Calculated properties

Compound  Symmetry  Case  Functional  Remark  Result
monoclinic HfO2(010) between Pt(111) electrodes  -  O atom (bonded to 3 Hf at 2.03 to 2.16 Å; 0.5 Å from the defect's centre; 3.7 Å into the monoclinic HfO2(010) from the electrode's outer plane) at an O vacancy (4.1 Å into the monoclinic HfO2(010) from the electrode's outer plane) in a stack  r2SCAN  one small model of the interface; atoms move off their sites; the defect has rebonded away from its first site  ground-state Bader charge of O -1.33 e; screening charge (electrons gained) on the core-hole atom in bands within roughly 1 eV of E_F 0.00
amorphous Al2O3 with 7.2 OH per nm²  -  surface O atom (bonded to Al, and to Ta of the adsorbate; accepting an H bond from O; 0.3 Å below the adsorbate-free surface's top heavy atom) beside reacted Ta(NtBu)(NEt2)3 (turned into C16H41N4Ta (with H2 from the slab, on O)), coverage 0.45 per nm²  r2SCAN on r2SCAN+rVV10 geometries  one small patch, and a learned potential made the glass; the surface is metastable, as it has a lower form; other products may be lower  ground-state Bader charge of O -1.43 e; O Bader charge (core-hole state, incl. hole charge) -0.84 e
monoclinic HfO2  P21/c  C on O's site next to Sn on Hf's site, charge +2, on the O site with 3 Hf at 2.04 to 2.14 Å  r2SCAN  -  mean QTAIM charge q(O) of 2 atoms 3.1 Å from the centre of the defect -1.30 e; Bader charge of one O atom 3.2 Å from the defect center -1.31 e; Bader charge of one O atom 3.3 Å from the defect center -1.35 e; Bader charge of one Hf atom 3.4 Å from the defect center 2.56 e; mean QTAIM charge q(O) of 2 atoms 3.6 Å from the centre of the defect -1.33 e; Bader charge of one Hf atom 3.8 Å from the defect center 2.65 e
hydroxyl-covered monoclinic ZrO2(-111) with a bridging OH density of 4.5 × 10¹⁴ cm⁻²  -  O atom (bonded to C, and to Zr of the surface; one of 2 alike) of intact adsorbed CO2, surface coverage 0.75 nm⁻²  r2SCAN on r2SCAN+rVV10 geometries  a bond of the surface opens  ground-state Bader charge of O -1.25 e; O Bader charge (core-hole state, incl. hole charge) -0.71 e; number of electrons gained by the adsorbate on core-hole formation from Bader analysis, which overestimates the charge transfer 0.34; range (max − min) of O 1s shifts over like atoms in the initial-state approximation 0.14 eV
amorphous InGaZnO4 with 6.9 OH per nm²  -  surface O atom (bonded to Ga and In, and to Sn of the adsorbate; 0.3 Å below the adsorbate-free surface's top heavy atom) beside the adsorbed product of the step O-SnBr3* + H2O → O-SnBr2(OH)* + HBr (earlier: SnBr4 binds at O-H and loses Br as HBr), coverage 0.86 per nm²  r2SCAN on r2SCAN+rVV10 geometries  one small patch, and a learned potential made the glass; the surface is metastable, as it has a lower form; the product may have lower forms  ground-state Bader charge of O -1.25 e; O Bader charge (core-hole state, incl. hole charge) -0.78 e
Ir(111), with a quarter layer of O in fcc hollows (2×2)  -  O atom (in C3CoNO4; bonded to C; O-C 1.13 Å) of reacted Co(CO)3(NO) (split into C2CoNO3 (on Ir) and CO (on Ir and O)), coverage 0.98 per nm²  r2SCAN on r2SCAN+rVV10 geometries  other products may be lower; a charge-transfer final state, so the main line may lie higher  O Bader charge (core-hole state, incl. hole charge) -0.69 e; number of electrons gained by the adsorbate on core-hole formation from Bader analysis, which overestimates the charge transfer 0.87
hydroxylated hexagonal La2O3(0001), with 10.0 OH per nm²  -  surface O atom (bonded to O and 5 La; 3.5 Å below the adsorbate-free surface's top heavy atom) beside reacted XeF2 (split into Xe (with no bond to the surface) and 2 × F (on La)), coverage 0.83 per nm²  r2SCAN on r2SCAN+rVV10 geometries  one of several forms of this termination; the surface is metastable, as it has a lower form; other products may be lower; a little less sure, as it converged slowly  O Bader charge (core-hole state, incl. hole charge) -0.45 e
hydroxylated β-Ga2O3(010), with 5.8 terminal OH and 5.8 bridging OH per nm²  -  surface O atom (bonded to 2 Ga, and to Ga of the adsorbate; 1.8 Å below the adsorbate-free surface's top heavy atom) beside the adsorbed product of the step O-GaMe2* + H2O → O-GaMe(OH)* + CH4 (earlier: GaMe3 binds at O-H and loses Me as CH4), coverage 0.73 per nm²  r2SCAN on r2SCAN+rVV10 geometries  the product may have lower forms  ground-state Bader charge of O -1.28 e; O Bader charge (core-hole state, incl. hole charge) -0.77 e